Computed values

Calculations on ReO3-type WO₃ (-3% uniaxial deformation along [110], cell otherwise fixed) with PBEsol (remark: doubtful) yield a minimum optical phonon frequency ω_min at the Γ point (imaginary modes negative) of -328.7 cm⁻¹.

Calculations on VTiO₄ (space group Cm, No. 8) with LDA yield a net spin moment of 0.17 μ_B/atom.

With r2SCAN, we obtain for TaSiC₂ (space group P3m1, No. 156) (P3m1 chemical order, 12% hetero-pairs) (remark: doubtful: it includes the strain energy of another functional's geometry) an energy relative to the P3m1 ordering with 25% unlike pairs of -46.19 meV atom⁻¹.

When unstrained ZnTe (F-43m) is measured, the density is 5.7 g/cm³ (300 K). When unstrained ZnTe (wurtzite, P63mc) is measured, a = 4.31, c = 7.09 Å (298 K). With PBE, we obtain for wurtzite ZnTe (+1% (0001) biaxial strain) an a of 4.403 Å, a unit cell dimension c of 7.140 Å, a theoretical density of 5.346 g cm⁻³, a mean distance to the closest neighbouring atom of 2.684 Å, a smallest first-neighbour distance of tellurium of 2.684 Å and a maximum first-shell bond length around tellurium of 2.692 Å.